Computed values

| Formula | System | Method | Remark | gas-phase electronic component of the free-energy barrier at 25 °C [kJ mol⁻¹] | Implicit-solvent correction to the activation free energy at 25 °C [kJ mol⁻¹] | ZPE correction to the activation free energy at 25 °C [kJ mol⁻¹] | Thermal enthalpy term ΔH‡_therm of the Gibbs energy of activation at 25 °C [kJ mol⁻¹] | Entropic contribution (−TΔS‡) to the Gibbs free energy of activation at 25 °C [kJ mol⁻¹] |
|---|---|---|---|---|---|---|---|---|
| aqueous-phase rupture of the Si–O linkage in SiF3-OGe(OH)3, a cluster mimicking the oxide on SiGe, by HF in the presence of H3O⁺ | 3 additional explicit water molecules, 1 M preassociated etchant, associative pathway | ωB97M-V/SMD//B3LYP-D4 | this method missed its lab check | -6.6 | -32.9 | 15.4 | -3.2 | 65.1 |